{"formula": "monoclinic hafnium vanadium oxide (HfVO4)", "sg": "C2/m", "case": "N dopant on an O site (site 1 of 4), 1 in 24", "xc": "vdW-DF2", "net spin magnetization integrated over the cell [μB]": 5, "maximum site-projected spin moment [μB]": 0.942}